First-principles data

## hexagonal boron nitride, C substitutional on N paired with a C substitutional on N, at the measured lattice, charge -1, spin 1/2, about C2v symmetry, nucleus: B with 3 N at 1.43 to 1.46 Å, 2.91 Å from the atom with the most spin, mean of 2 alike
r2SCAN on HSE06 geometries results
quadrupole coupling eQVzz/h of ¹¹B: 3.72 MHz
net spin on the atom (in its Voronoi cell): -0.002 electrons